orthorhombic ordered Cd₀.₄Zn₀.₆S (space group Imm2) was studied in DFT-r2SCAN, where its cell volume per atom equals 21.7 Å³/atom.
Within r²SCAN-L, tetragonal Co2 Ni1 W1 (space group P4/mmm) is found to have a formation enthalpy of 0.03 eV atom⁻¹.
Within BEEF-vdW, Al5N2P3 (space group Imm2) (remark: doubtful: the gap is so narrow that the bands may be inverted) is found to have a hole eff. mass (directional harmonic avg.) of 0.467 mₑ.
orthorhombic Cu4 Ga1 Sc1 (space group Cmmm) was studied in DFT-PBEsol, where its cell volume per atom equals 13.9 Å³/atom.
tetragonal Au1 Ni1 Ti2 (space group P4mm) (biaxially strained by -2.4% in the (100) plane) was studied in DFT (LDA), where its computed band gap Eg equals 0.00 eV.
cubic Pt₃Al (-3.6% (001) biaxial strain, out-of-plane dimension fixed) was studied in DFT-PBEsol, where its DOS within ~0.2 eV of EF equals 0.581 states/eV per atom, its mean Fermi speed equals 4.134 10⁵ m/s, its E(ε) − E(0) equals 75.20 meV atom⁻¹ and its mean in-plane stress σ∥ (positive = tensile) equals -25.60 GPa.
Within evGW0@r²SCAN, rhombohedral ordered Mg₀.₅Zn₀.₅Se (space group R3m) (biaxially strained by -3.6% in the (0001) plane) is found to have a computed band gap Eg of 3.40 eV.
Within DFT-r2SCAN, rhombohedral Al7 As3 P2 Sb2 (space group R3m) is found to have a hole eff. mass (directional harmonic avg.) of 0.314 mₑ.